monolayer ZrS2 on VSe2
functional: r²SCAN+rVV10 with HSE06 band edges
remark: this method failed a lab check: a barrier's change between two contacts, against spectra
Schottky barrier height for electrons: 0.34 eV
Schottky barrier height for holes: 1.646 eV

fcc Pb(100)/hexagonal BN(0001) interface
functional: r²SCAN+rVV10
shortest distance across the interface: 3.65 angstrom
interface dipole barrier: 0.44 eV

KCl(001) with a Pd(111) overlayer
functional: r²SCAN+rVV10
interface distance d_int: 2.72 angstrom

Ga on InP(110)
functional: r²SCAN with HSE06 band edges
remark: this method failed a lab check: a barrier's change between two contacts on one III–V crystal; this method failed a lab check: a barrier's change between two nitrides or other such compounds on Si or Ge
Schottky barrier height for electrons: 0.48 eV
Schottky barrier height for holes: 0.86 eV
lab value: Ga on InP: Schottky barrier for electrons = 0.6 eV (single crystal, (110) face, n-type, clean UHV-cleaved surface, I-V)

tetragonal AgInSe2(110)/tetragonal AlInAs2(100) [zincblende (110)] heterojunction
functional: r²SCAN+rVV10 with dielectric-dependent hybrid r²SCAN band edges
remark: not checked against measurements
hole barrier from AgInSe2 into AlInAs2: -0.51 eV
electron barrier from AlInAs2 into AgInSe2: -1.06 eV

NiSi(001)/Si(001) interface with Ir substituted for Ni, 0.56×10¹⁴ cm⁻²
functional: r2SCAN meta-GGA
remark: the contact is strongly strained; an idealized interface; this method failed its lab check
E(solute at interface) − E(solute in bulk NiSi): -0.09 eV

β-Al0.25In0.5Ga1.25O3/β-In0.5Ga1.5O3 heterostructure, (001) orientation, at the in-plane lattice constant of β-Al0.25In0.5Ga1.25O3
functional: a dielectric-dependent hybrid + SOC
electron barrier from β-Al0.25In0.5Ga1.25O3 into β-In0.5Ga1.5O3: -0.140 eV
calculated energy gap of β-Al0.25In0.5Ga1.25O3: 4.526 eV
calculated energy gap of β-In0.5Ga1.5O3: 4.459 eV

BeCu on β-Ga2O3(-201)
functional: r2SCAN meta-GGA
interfacial energy per unit area (γ_int): -3.18 J/m^2

amorphous SiO2/largely crystalline HfO2 with an oxide layer of 50% B and 50% Bi
functional: r²SCAN with HSE06's opening
remark: a learned potential made the glass
calculated electronic band gap of the slab model: 4.520 eV

KNb0.75Sb0.25O3/KTaO3 heterostructure, (001) orientation, at the in-plane lattice constant of SrTiO3
functional: a dielectric-dependent hybrid + SOC
remark: this method failed a lab check: barrier for electrons
electron barrier from KNb0.75Sb0.25O3 into KTaO3: 0.594 eV

InAs/Al0.5Ga0.5Sb heterostructure, (001) orientation, at the in-plane lattice constant of InAs
functional: HSE06 + SOC
electron barrier from InAs into Al0.5Ga0.5Sb: 1.287 eV
hole barrier from InAs into Al0.5Ga0.5Sb: -0.410 eV
calculated energy gap of InAs: 0.300 eV
calculated energy gap of Al0.5Ga0.5Sb: 1.177 eV

Pb-terminated PbTiO3(100) with a K(110) overlayer
functional: r²SCAN+rVV10 with HSE06 band edges
Schottky barrier height for electrons: 0.37 eV